Task: estimate the DD-RSH-CAM result for O_{Se} in rock salt lead selenide (Fm-3m, cubic).
Answer: distance between O and its nearest neighbor Pb in the 0 charge state 2.27 angstrom and magnitude of the O displacement from its lattice site for defect charge 0 0.82 angstrom